DFT results

Crystal, Space group, Case, Method, Energy relative to the unstrained cell [meV/atom], Shear stress [GPa]
monoclinic Al2PCl2Br, P2/m, +1.5% shear strain between [001] and [010], LDA, 0.209, 0.184